Task: estimate the r²SCAN result for In2PSb [R3m] (at 6 GPa).
Answer: lattice constant a 4.263 Å, unit cell dimension c 21.07 Å, volumetric mass density 5.742 g cm⁻³, ⟨dNN⟩ 2.558 Å, shortest Sb nearest-neighbour distance 2.691 Å and distance from Sb to its farthest first-shell neighbor 2.742 Å